| formula | symmetry | case | functional | result |
|---|---|---|---|---|
| Y4Ga3Al | #25 | - | r2SCAN meta-GGA | electric field gradient (EFG) Vzz at aluminum nuclei 0.97 ×10²¹ V/m²; EFG asymmetry (Al) 0.40; Al quadrupolar coupling magnitude 3.44 MHz; max. NQR freq. (Al) 1.00 MHz |
| Tl2CuMn2Se6 | #12 | - | r2SCAN meta-GGA | theoretical E_gap 0.00 eV |
| TaRh2Ir8 | C2/m | 193Ir Mössbauer spectrum | r2SCAN meta-GGA | site-averaged isomer shift δIS (rel. to Ir metal) 0.33 mm/s |
| BaAl2Te4 | #66 | - | r²SCAN+rVV10 | K/G 1.63; speed of longitudinal sound waves 3.17 km s⁻¹; transverse sound velocity 1.84 km s⁻¹; average elastic wave velocity vm 2.04 km s⁻¹; Debye temperature 185 K; minimum lattice thermal conductivity 0.35 W/m·K |
| AgInZrTe3 | #11 | - | r²SCAN+rVV10 | bandgap pressure coefficient αP -57.9 meV/GPa; theoretical change in band gap per unit volumetric strain 1.84 eV; theoretical direct-gap volume deformation potential aV 1.52 eV; bulk modulus B 31.7 GPa |
| C10H6Cl2N2S2 | #2 | - | r²SCAN+rVV10 | elastic stiffness constant C24 2.5 GPa; elastic stiffness constant C25 -0.8 GPa; elastic stiffness constant C26 -1.2 GPa; elastic stiffness constant C34 -6.8 GPa; elastic stiffness constant C35 -3.1 GPa; elastic stiffness constant C36 0.3 GPa |
| BaCaZn3 | Cmcm | - | r2SCAN meta-GGA | (ρλ)_max (worst transport axis) 22.3 ×10⁻¹⁶ Ω m² |
| Mg6InBi | #123 | - | r2SCAN meta-GGA | electric field gradient (EFG) Vzz at indium nuclei -1.90 ×10²¹ V/m²; EFG asymmetry (In) 0.00; In quadrupolar coupling magnitude 35.4 MHz; max. NQR freq. (In) 5.90 MHz; electric field gradient (EFG) Vzz at bismuth nuclei 3.36 ×10²¹ V/m²; EFG asymmetry (Bi) 0.00 |
| Y4AuSe2S | #10 | - | r2SCAN meta-GGA | Re εr at 633 nm wavelength 0.79; imaginary part of the dielectric constant at a wavelength of 633 nm 8.1 |
| MgSbS2Br | C2/m | - | r²SCAN+rVV10 | in-plane me* 0.34 m_0; electron effective mass for density of states calculations 1.4 m_0; effective density of states at the conduction band edge at 300 K 4.3e+19 cm^-3; energy separation to the next conduction band 0.50 eV; hole effective mass mp* 2.2 m_0; in-plane hole mass 1.9 m_0 |
| Heusler Ru2MnSi | Fm-3m | - | r2SCAN meta-GGA | volume scaling exponent of the magnetic moment 0.74; bulk modulus B 257 GPa |
| SrIr4B4 | #86 | - | r2SCAN meta-GGA | electric field gradient (EFG) Vzz at strontium nuclei 6.45 ×10²¹ V/m²; EFG asymmetry (Sr) 0.00; Sr quadrupolar coupling magnitude 47.6 MHz; max. NQR freq. (Sr) 7.93 MHz; electric field gradient (EFG) Vzz at boron nuclei 1.43 ×10²¹ V/m²; EFG asymmetry (B) 0.70 |
| BaPrNpO6 | #163 | - | r2SCAN meta-GGA | electron effective mass for density of states calculations 43 m_0; effective density of states at the conduction band edge at 300 K 7e+21 cm^-3; energy separation to the next conduction band 0.00 eV; hole effective mass mp* 4.2 m_0; density-of-states mass md* for holes 7.4 m_0; NV (300 K) 5e+20 cm^-3 |
| SrTiRuO6 | #3 | - | r2SCAN meta-GGA | Ti 3d orbital occupancy per atom 1.9; EF-referenced center of mass of the occupied Ti 3d partial DOS -3.51 eV; Ru 4d orbital occupancy per atom 5.4; EF-referenced center of mass of the occupied Ru 4d partial DOS -4.91 eV; O 2p orbital occupancy per atom 4.9; EF-referenced center of mass of the occupied O 2p partial DOS -2.84 eV |
| Pr4(SeO3)2(SeO4)F6 | #15 | - | r2SCAN meta-GGA | E_f -2.79 eV/atom |
| V2Pd8Cu | #12 | - | r2SCAN meta-GGA | average QTAIM atomic volume of V 10.0 Å^3; average QTAIM atomic volume of Pd 15.9 Å^3; average QTAIM atomic volume of Cu 11.7 Å^3 |